NbVC (space group P3m1), neutral vanadium vacancy (Vac_{V}), 27-atom cell / GGA-PBEsol / electronic density of states near the Fermi level (within about 0.4 eV) 0.684 states/eV per atom
MoSTe, atomically thin sheet / HSE06 hybrid DFT (remark: doubtful) / conduction band minimum below the vacuum level 4.6 eV
ZnO, (10-10) face, 5.7 Å film / PBE0@PBE / calculated VBM–CBM gap 3.7 eV; vs experimental value: bulk ZnO (adamantine, P63mc): band gap 3.3 eV (300 K)
Si6C3SnGe2 (space group Cm) / PBE+D3 (remark: doubtful: it includes the strain energy of another functional's geometry) / ΔE_mix vs. R3m Si2CSn and R3m Si2CGe -3.334 meV/atom
Ta2Nb2C3 (space group R3m), (11-20) face, 6.2 Å film / GGA-PBEsol / surface energy per unit area 3.6 J/m^2
InGaAl4As6 (space group P2), neutral As vacancy (V_{As}) (next to 2 Al, 1 Ga and 1 In), 24-atom cell, from the pure elements / r2SCAN meta-GGA (remark: doubtful) / formation energy 3.6 eV
Ta2O5 (space group Cmmm), (010) face, 19.7 Å film / HSE06@PBE / calculated VBM–CBM gap 2.8 eV; vs experimental value: Ta2O5 (phase not stated): band gap 4.0 eV (n-type)
ordered Ga0.6Al0.4P (space group Cm), (010) face, 5.7 Å film / DFT-LDA / conduction band minimum below the vacuum level 5.4 eV